formula	space group	case	theory	result
MgYAlPb2	P3m1, no. 156	-	r2SCAN	average DOS within approximately ±0.2 eV of the Fermi level 0.160 states/eV per atom
HgSnBiSb	I2_12_12_1, no. 24	-	OFR2	average DOS within approximately ±0.2 eV of the Fermi level 0.089 states/eV per atom
Sr2CdIn3	Cm, no. 8	-	HISS	average DOS within approximately ±0.2 eV of the Fermi level 0.289 states/eV per atom
CrB-type yttrium monosilicide	-	+1.6% uniaxial strain along [100]	AM05	average DOS within approximately ±0.2 eV of the Fermi level 0.532 states/eV per atom; average Fermi velocity 4.349 10⁵ m/s